DFT results

orthorhombic Ga3Ni2Mg3 (space group Cmcm) / r²SCAN / plasma energy 5.52 eV / vF,rms 7.20 ×10⁵ m/s / bulk resistivity × electron mean free path 12.3 ×10⁻¹⁶ Ω m² / minimum plasma energy ħω_p 4.13 eV / largest intraband plasma frequency 6.23 eV / ρλ product along the best axis 9.85 ×10⁻¹⁶ Ω m²
monoclinic SnAuNaTe2 (space group P2/c) / r²SCAN+rVV10 / ε1 at 633 nm 14 / ε2 at 633 nm 9.8
tetragonal InRuNi2C (space group P4/mmm) / r²SCAN / color coordinate L* 73 / a* value 0.00 / CIE 1976 b* coordinate 7 / CIE 1976 a,b chroma 7
monoclinic Pu2LiK3S6 (space group C2/m) / r²SCAN+rVV10 / electron mass parallel to the a-axis 6.0 m_e / electron effective mass along b 33 m_e